At the HSE06-D3(BJ)//r²SCAN+rVV10 level, the etch step (*Si)(*SiH)SiCl2 → the surface without it + SiCl2(g) (SiCl2 leaving; once the site has reacted with 1 HCl) on Si(110) surface with each topmost Si atom bonded to one H atom (in-plane cell area of 1.25 nm²) (remark: its k-points omit Γ, so the gap may be too wide) shows a lowest unoccupied eigenvalue of the reacted slab, referenced to the vacuum level, with no gas-phase products present of -3.27 eV.
At the HSE06-D3(BJ)//r²SCAN+rVV10 level, the etch step (*O)SiF3 + H2(g) → *OH + SiHF3(g) (H2 breaking the last Si-O back bond; once the site has reacted with 2 HF) on α-cristobalite SiO2(101) surface with 4.9 single silanols/nm² (in-plane cell area of 1.63 nm²) shows a lowest unoccupied eigenvalue of the reacted slab, referenced to the vacuum level, with no gas-phase products present of -1.47 eV.